formula & case & theory & remark & shortest Mo–F bond length [Å] & largest bonded Mo–F distance [Å] & Mo–O(surf) bond length [Å] & height h above the top non-H atom of the adsorbate-free slab [Å] \\
\hline
pristine β-Ga$_2$O$_3$(010) & Mo atom (bonded to 6 F, and to O of the surface) of intact adsorbed MoF6, at a coverage of 0.73/nm² & r2SCAN+rVV10 & the surface is metastable, as it has a lower form; partly dissociated, with a bond stretched by over 18%; at best metastable, as a reacted form is lower; a bond of the surface opens & 1.81 & 2.17 & 1.73 & 1.8 \\